formula  method  remark  result
cubic CdSe(110) on a cubic ZnS(110) substrate  r²SCAN+rVV10 with HSE06 band edges  -  VBM of CdSe relative to ZnS 0.556 eV; CBM of CdSe relative to ZnS -1.46 eV
CrN(100) on a MgF2(101) substrate  r²SCAN+rVV10 with HSE06 band edges  -  VBM of CrN relative to MgF2 5.83 eV; CBM of CrN relative to MgF2 -2.19 eV
c-BN(100) on a perovskite CaSnO3(010) substrate  r²SCAN+rVV10 with HSE06 band edges  -  VBM of BN relative to CaSnO3 2.08 eV; CBM of BN relative to CaSnO3 3.67 eV
LiRhO2(0001) on a TaBO4(100) substrate  r²SCAN+rVV10 with HSE06 band edges  -  VBM of LiRhO2 relative to TaBO4 3.63 eV; CBM of LiRhO2 relative to TaBO4 1.72 eV
ZnPtF6(01-12) on a MgF2(110) substrate  r²SCAN+rVV10 with HSE06 band edges  -  VBM of ZnPtF6 relative to MgF2 1.40 eV; CBM of ZnPtF6 relative to MgF2 -3.97 eV
Fm-3m K2Se(110) on I-42d CuInS2(110)  r²SCAN+rVV10 with HSE06 band edges  -  VBM of K2Se relative to CuInS2 -1.04 eV; CBM of K2Se relative to CuInS2 0.735 eV
P21/m ZrSe3(001) on C2/c BiO2(100)  r²SCAN+rVV10 with HSE06 band edges  -  VBM of ZrSe3 relative to BiO2 0.642 eV; CBM of ZrSe3 relative to BiO2 -0.720 eV
BaSnO3(100) on a Li2AgSb(100) substrate  r²SCAN+rVV10 with HSE06 band edges  -  VBM of BaSnO3 relative to Li2AgSb -3.57 eV; CBM of BaSnO3 relative to Li2AgSb -1.66 eV
Te(10-10) on a Sb2Te2Se(0001) substrate  r²SCAN+rVV10 with HSE06 band edges  -  VBM of Te relative to Sb2Te2Se -0.0304 eV; CBM of Te relative to Sb2Te2Se 0.175 eV
RbDyS2(10-14) on a MoSe2(0001) substrate  r²SCAN+rVV10 with HSE06 band edges  4f levels left out  VBM of RbDyS2 relative to MoSe2 0.0103 eV; CBM of RbDyS2 relative to MoSe2 1.75 eV
PrNbO4(22-1) on a CaF2(111) substrate  r²SCAN+rVV10 with HSE06 band edges  4f levels left out  VBM of PrNbO4 relative to CaF2 2.75 eV; CBM of PrNbO4 relative to CaF2 -1.50 eV
CdP2(100) on a Bi2O2Se(112) substrate  r²SCAN+rVV10 with HSE06 band edges  -  VBM of CdP2 relative to Bi2O2Se 0.509 eV; CBM of CdP2 relative to Bi2O2Se 1.68 eV